Simulation summary

tetragonal Pb2ZrTiO6 in I4mm was studied in DFT (PBEsol) (remark: doubtful: it includes the strain energy of another functional's geometry), where its PbTiO3–PbZrO3 mixing energy (P4mm endmembers as reference) equals 4.147 meV per atom.